We ran PBEsol on AlHgTeBr (space group P3m1, No. 156) and found that its volume is 33.3 Å³ per atom.